Compound & Space group & Case & Functional & Remark & Result \\
\hline
tetragonal PtCo2(110) surface & I4/mmm & 5.6 Å film & HISS & - & work function 4.73 eV \\
hexagonal trititanium aluminide(10-10) surface & P6_3/mmc & 4.9 Å film & EAM (force field) & - & surface energy 1.35 J/m2 \\
triclinic Ni3PtCuCo2 & P-1 & - & r2SCAN & - & theoretical band gap 0.00 eV \\
tetragonal Rh3WMg2 & P4/mmm & Ru-on-Rh substitution (Ru_Rh) (next to 8 Mg and 4 Rh), 1 in 12 & r2SCAN+SOC & - & density of states within about 0.4 eV of the Fermi level 0.665 states/eV per atom \\
Cd4Zn3S7 & Imm2 & As substituting for S (site 4 of 7), 1 in 14 & PBEsol & - & substitution energy 2.36 eV \\
rhombohedral CuScOS & R-3m & - & r2SCAN & - & energy of formation -2.14 eV/atom \\
Ba2Pd3In & R-3m & neutral N interstitial, 24-atom cell, from the pure elements & SevenNet-0 (machine-learned potential) & - & defect formation energy 0.81 eV \\
Zn4SSe3 & I-42m & Br substituting for Se (site 2 of 2), 1 in 12 & LDA & doubtful: it includes the strain energy of another functional's geometry & substitution energy 1.28 eV \\